K3LaTe6 (R-3c, No. 167) | r²SCAN+rVV10 | computed E_gap 0.61 eV
Ca2Al2O5 (Ima2) | PBE | magnetic moment per atom 0.00 Bohr magnetons per atom